At the DFT-LDA level, AlK2F6 in P-3m1, trigonal (P = 5 GPa) shows a density of states N(E) averaged over approximately EF ± 0.2 eV of 1.343 states/eV per atom.

At the DFT (r2SCAN) level, MoNi7 in Fm-3m (-3% biaxial strain in the (001) plane) shows a mean atomic volume of 10.8 Å3/atom.

At the DFT (PBEsol) level, Cu5PO4Te in P4/nmm, tetragonal shows a mean atomic volume of 12.8 Å3/atom.

According to DFT (PBEsol), Nb11Ti in Cmmm, orthorhombic (ε_[100] = -1%, uniaxial) has a density of states N(E) averaged over approximately EF ± 0.4 eV of 1.440 states/eV per atom.

At the DFT (r2SCAN) level, ordered Sr0.25Ca1.75Ni in P1, triclinic (ε_biax = +3% in the (100) plane) shows a maximum distance from Ni to its first-shell neighbors of 2.322 angstrom and an out-of-plane strain ε⊥ for the (100) orientation of -1.876 %.

At the PET-OMat-S (machine-learned potential) level, CdCu2GeS2Te2 in P1, triclinic shows a bulk modulus of 52 GPa.

According to DFT (r2SCAN), VFe2Al in Fm-3m (-1% biaxial strain in the (001) plane) has a mean atomic volume of 11.2 Å3/atom.

According to r²SCAN-L, TcCs2F6 in P-3m1, trigonal (under +2.25% shear between [1-100] and [0001]) has a calculated band-gap energy of 0.00 eV.